{"formula": "orthorhombic Sn2Cu3Co3", "sg": "No. 25", "case": "+2.4% uniaxial strain along [100]", "xc": "DFT (PBE)", "magnetic moment per atom [μB/atom]": 0.40}
{"formula": "half-Heusler MnNiSb", "xc": "DFT (PBE)", "magnetic moment per atom [μB/atom]": 1.33, "lab value": "saturation moment per atom 1.33 μB (C1_b half-Heusler)"}
{"formula": "tetragonal PdCo2Fe", "sg": "No. 99", "xc": "DFT (PBEsol)", "magnetic moment per atom [μB/atom]": 1.64}
{"formula": "stannite SnCoCu2Se4", "case": "+2.4% biaxial strain in the (110) plane", "xc": "DFT (PBEsol)", "magnetic moment per atom [μB/atom]": 0.31}
{"formula": "cubic CoTiLa2O6", "sg": "No. 225", "case": "at 16 GPa", "xc": "PBEsol+U", "magnetic moment per atom [μB/atom]": 0.30}
{"formula": "tetragonal Tl2MnSr2O6", "sg": "No. 139", "xc": "PBE+U", "magnetic moment per atom [μB/atom]": 0.00}
{"formula": "tetragonal Ru2PbSrO6", "sg": "No. 121", "case": "+0.5% biaxial strain in the (110) plane", "xc": "DFT (PBEsol)", "magnetic moment per atom [μB/atom]": 0.31}
{"formula": "cubic perovskite NiKF3", "sg": "No. 221", "case": "+2.4% uniaxial strain along [110]", "xc": "DFT (PBE)", "magnetic moment per atom [μB/atom]": 0.00}